MgCo4Te2Se3 [P1] / PET-OMat-S (machine-learned potential) (remark: without LO-TO splitting) / highest Γ-point phonon frequency 302 cm-1
Heusler Pd2SnTi [#225] / r2SCAN+SOC / N(E) within ~0.2 eV of EF 0.580 states/eV per atom / Fermi velocity averaged over the Fermi surface 3.680 10⁵ m/s
BGa2P3 [#156] / DFT-LDA / computed smallest direct gap 0.906 eV
HP-clinoenstatite magnesium metasilicate, pressurized to 2 GPa / HSE / frequency of the lowest Γ-point optical mode (negative values denote imaginary frequencies) 167.6 cm-1